DFT results

crystal  space group  case  functional  remark  result
h-boron nitride  P6_3/mmc  aluminum-oxygen pair (Al_B–O_N), at the measured lattice, charge 0, spin 1/2, about Cs symmetry, nucleus: B with 3 N at 1.47 to 1.51 Å, with the most spin  PBEsol on HSE06 geometries  -  isotropic component of the boron-11 hyperfine interaction 21.5 MHz; axial part b of the boron-11 hyperfine tensor (where A∥ = a + 2b) 16.3 MHz; CQ(¹¹B) 1.56 MHz; atomic spin population (Voronoi partitioning) 0.265 electrons
alpha-quartz silica  -  boron-sulfur pair (B_Si–S_O), charge 0, spin 1/2, about C1 symmetry, nucleus: B with 3 O at 1.37 Å, part of the defect, 2.52 Å from the atom with the most spin  hybrid DFT (HSE06)  in a test radical the isotropic part was over 25% off the all-electron value  isotropic component of the boron-11 hyperfine interaction -0.93 MHz; axial part b of the boron-11 hyperfine tensor (where A∥ = a + 2b) 0.81 MHz
4H-silicon carbide  P6_3mc  boron-phosphorus pair (B_C–P_Si), 4H polytype, charge +1, spin 1/2, on the quasi-cubic site of C and the quasi-cubic site of Si, about C1 symmetry, nucleus: B with 1 P at 1.87 Å and 3 Si at 1.95 to 2.02 Å, part of the defect and with the most spin  PBEsol on HSE06 geometries  -  isotropic component of the boron-11 hyperfine interaction 8.12 MHz; axial part b of the boron-11 hyperfine tensor (where A∥ = a + 2b) 14.4 MHz; CQ(¹¹B) 0.91 MHz; atomic spin population (Voronoi partitioning) 0.207 electrons
sinoite (disilicon dinitride oxide)  -  boron-nitrogen pair (B_Si–N_O), charge +1, spin 1/2, about C1 symmetry, nucleus: B with 3 N at 1.47 to 1.48 Å, part of the defect, 3.42 Å from the atom with the most spin  DD-PBE0 on HSE06 geometries  -  isotropic component of the boron-11 hyperfine interaction -0.02 MHz; axial part b of the boron-11 hyperfine tensor (where A∥ = a + 2b) 0.54 MHz; CQ(¹¹B) 3.39 MHz; atomic spin population (Voronoi partitioning) 0.000 electrons
aluminum nitride (AlN)  -  boron-calcium pair (B_Al–Ca_Al), charge 0, spin 1/2, about Cs symmetry, nucleus: B with 3 N at 1.44 to 1.54 Å, part of the defect, 2.84 Å from the atom with the most spin  r2SCAN on HSE06 geometries  in a test radical the isotropic part was over 25% off the all-electron value  isotropic component of the boron-11 hyperfine interaction 0.10 MHz; axial part b of the boron-11 hyperfine tensor (where A∥ = a + 2b) 0.43 MHz